Computed values

HSE06 gives the (110) surface of Hf2MoPtSi2 in Pmc21 (10.1 Å film) (remark: doubtful: it includes the strain energy of another functional's geometry) a surface formation energy of 2.52 J/m^2.
PET-OMat-S (machine-learned potential) predicts that the Ge₂LaNi₂Zr (11-20) surface in P-3m1, no. 164 (4.2 Å film) has a surface formation energy of 1.38 J/m^2.
PBEsol gives the (11-20) face of ZnO (zinc(II) oxide) in R3m, no. 160 (8.1 Å film) a surface formation energy of 1.05 J/m^2.
HSE06 gives the (110) surface of ZrPtZnIn in F-43m (4.6 Å film) (remark: doubtful: it includes the strain energy of another functional's geometry) a surface formation energy of 1.16 J/m^2.
HSE06 predicts that the (0001) surface of In2Te in P-3m1 (5.5 Å film) (remark: doubtful: it includes the strain energy of another functional's geometry) has a surface formation energy of 0.20 J/m^2.
r²SCAN-L gives the (110) surface of Ni2VP3 in Pmc21 (9.0 Å film) (remark: doubtful: it includes the strain energy of another functional's geometry) a surface formation energy of 1.00 J/m^2.
MS1 gives the (110) surface of NaGaO2 in I-42d (5.5 Å film) (remark: doubtful: it includes the strain energy of another functional's geometry) a surface formation energy of 1.11 J/m^2.
PBEsol predicts that the Al₃CuGe₂Y₃ (10-10) surface in P-62m, no. 189 (12.0 Å film) has a surface formation energy of 1.27 J/m^2.
HISS predicts that the RhRuTe₄ (010) surface in P2₁/c, no. 14 (12.8 Å film) (remark: doubtful: it includes the strain energy of another functional's geometry) has a surface formation energy of 0.59 J/m^2.
PET-OMAD-S (machine-learned potential) predicts that the Br₃CsPd (110) surface in C2/c, no. 15 (19.0 Å film) has a surface formation energy of 0.09 J/m^2.
PBEsol gives the LiO₂RbZn (100) surface in C2/m, no. 12 (14.3 Å film) a surface formation energy of 0.58 J/m^2.
BEEF-vdW gives the Co₆HfZn₅ (010) surface in Cmmm, no. 65 (12.2 Å film) (remark: doubtful: it includes the strain energy of another functional's geometry) a surface formation energy of 1.76 J/m^2.